Q: What does HSE06 hybrid DFT give for monoclinic AgGa2S3Br [Cm]?
A: The calculated band gap is 2.5 eV.

Task: estimate the MN12-SX result for tetragonal Y2TaNbO8 [I-4] (1 + 1 superlattice).
Answer: calculated band gap 5.8 eV

Q: What does HSE06 hybrid DFT give for trigonal AuAlS2 [P3m1]?
A: The density is 6.592 g/cm³, the mean distance to the nearest neighbour is 2.370 Å, the lattice constant a is 3.502 Å, the lattice constant c is 6.833 Å and the mean distance from Au to its 4 nearest neighbours is 2.653 Å.

Q: What does PBEsol+D3(BJ) give for orthorhombic CeAuSbBi [Pmm2]?
A: The net moment is 0.1 μB/atom.

Q: What does DFT-LDA give for VMoWSi3C6 [P3m1] (1 + 1 superlattice) (remark: doubtful: it includes the strain energy of another functional's geometry)?
A: The energy of formation is 0.2 eV/atom.

Task: estimate the DFT (PBEsol) result for tetragonal Al2SSe2 [I41md].
Answer: energy of formation -0.9 eV/atom

Task: estimate the mTASK result for MgZnC [F-43m] (1 + 1 superlattice).
Answer: hole mass (harmonic mean over directions) 0.209 m_e

Q: What does DFT-LDA give for tetragonal MoRh2Al3 [P4/mmm]?
A: The density of states within about 0.4 eV of the Fermi level is 0.613 states/eV per atom and the largest spin moment on one atom is 0.000 μB.

Q: What does DFT (PBEsol) give for Sc4Co3Ga [P4/mmm]?
A: The lattice constant a is 3.110 Å, the lattice constant c is 12.83 Å, the density is 5.708 g/cm³, the mean distance to the nearest neighbour is 2.685 Å and the mean distance from Sc to its 13 nearest neighbours is 2.864 Å.

Task: estimate the DFT-LDA result for hexagonal CrCoSi [P63/mmc].
Answer: density of states within about 0.4 eV of the Fermi level 1.325 states/eV per atom and largest spin moment on one atom 0.001 μB

Task: estimate the PET-MAD-S 1.6 (machine-learned potential) result for orthorhombic Re2S2TeSe [Imm2] (1 + 1 superlattice).
Answer: volume 20 Å³/atom

Q: What does HSE03 give for MnVFeSi [F-43m] (1 + 1 superlattice) (remark: not the ground state; doubtful)?
A: The calculated band gap is 0.0 eV.

Q: What does PET-OMat-S (machine-learned potential) give for SrNiPtGe [P2/c] (2 + 2 superlattice)?
A: The bulk modulus is 70 GPa.

Q: What does WC give for orthorhombic Sr2CdSi [Amm2]?
A: The density of states within about 0.4 eV of the Fermi level is 0.694 states/eV per atom.

Q: What does PET-OMat-S (machine-learned potential) give for rhombohedral Ba2CoGe [R3m]?
A: The volume is 36 Å³/atom.

Q: What does HSE06 hybrid DFT give for orthorhombic YTaO4 [Cmc21]?
A: The calculated band gap is 5.1 eV.
Experiment gives YTaO4 (phase not stated) an optical gap of 5.0 eV (luminescence excitation spectrum).